LaPd3Ge2 (P6_3/mmc) | DFT (r2SCAN) | plasma frequency 5.15 eV | rms Fermi velocity 6.54 ×10⁵ m/s | resistivity times mean free path 12.6 ×10⁻¹⁶ Ω m² | lowest plasma frequency 3.43 eV | highest plasma frequency 5.82 eV | resistivity times mean free path along best axis 10.1 ×10⁻¹⁶ Ω m²
BaAg6O4 (Pnna) | DFT (r2SCAN) | gap slope with pressure 11.4 meV/GPa | calculated gap slope with log volume -0.67 eV | calculated least direct gap slope with log volume -0.50 eV | hydrostatic bulk modulus 58.7 GPa
NaSeH (R3m) | r²SCAN with spin–orbit coupling | valence spin splitting 0.00 meV | conduction spin splitting 0.00 meV | conduction spin splitting coefficient α 0.16 eV Å
Ta3Ru4 (Pnma) | DFT (r2SCAN) | electrons per atom (filled shells, Ta 5d) 3.7 | band centre from the Fermi level (filled shells, Ta 5d) -3.70 eV | electrons per atom (filled shells, Ru 4d) 7.3 | band centre from the Fermi level (filled shells, Ru 4d) -3.39 eV
Co3Al4 (R-3m) | DFT (r2SCAN) | elastic constant (C11) 278 GPa | elastic constant (C12) 94.6 GPa | elastic constant (C13) 50.9 GPa | elastic constant (C33) 358 GPa | elastic constant (C44) 74.1 GPa | elastic constant (C14) 44.2 GPa
LaIn2GaBr6 (R3) | r²SCAN+rVV10 | hole mass (in the ab plane) 0.78 m_e | hole mass (along c) 2.5 m_e
CsSnH (P21/m) | r²SCAN+rVV10 | electrons per atom (filled shells, Cs 5p) 6.0 | band centre from the valence band top (filled shells, Cs 5p) -9.68 eV | electrons per atom (filled shells, Sn 5s) 1.6 | band centre from the valence band top (filled shells, Sn 5s) -6.52 eV | electrons per atom (filled shells, Sn 5p) 2.9 | band centre from the valence band top (filled shells, Sn 5p) -1.87 eV
Hf4V2Ga3C3 (C2/c) | DFT (r2SCAN) | formation energy -0.74 eV per atom
CaGa2O4 (Pbcm) | DFT (r2SCAN) | nearest neighbours (Ga–O) 1.86 Å | nearest neighbours (Ca–O) 2.33 Å
RbTl4Br2Cl3 (Immm) | r²SCAN+rVV10 | mean Bader basin volume (Rb) 28.1 Å³ | mean Bader basin volume (Tl) 32.9 Å³ | mean Bader basin volume (Br) 38.6 Å³ | mean Bader basin volume (Cl) 35.1 Å³
La5Pb3As (P6_3/mcm) | DFT (r2SCAN) | permittivity at 633 nm (ε1) 8.9 | permittivity at 633 nm (ε2) 17
Ba3Au2 (R-3c) | DFT (r2SCAN) | colour CIELAB (L*) 84 | colour CIELAB (a*) 0.00 | colour CIELAB (b*) 6 | colour CIELAB (C*) 6
Zr3PdCu2Al3 (P-62m) | DFT (r2SCAN) | field gradient Vzz (Zr) -6.86 ×10²¹ V/m² | field gradient's asymmetry (Zr) 0.45 | quadrupole coupling size (Zr) 29.2 MHz | highest NQR line (Zr) 8.44 MHz | field gradient Vzz (Pd) -5.15 ×10²¹ V/m² | field gradient's asymmetry (Pd) 0.00
CoRuAlSi (Pmmm) | DFT (r2SCAN) | absorption of a small sphere in water (400 to 700 nm) 13 μm²/μm³ | absorption of a small sphere in water (700 to 1350 nm) 6.0 μm²/μm³
MgGa6 (P4/mmm) | DFT (r2SCAN) | states at the Fermi level per eV per atom of its element (Ga 4s) 0.10 | states at the Fermi level per eV per atom of its element (Ga 4p) 0.27
PtCu3 (I4/mmm) | DFT (r2SCAN) | resistivity times mean free path along worst axis 10.2 ×10⁻¹⁶ Ω m²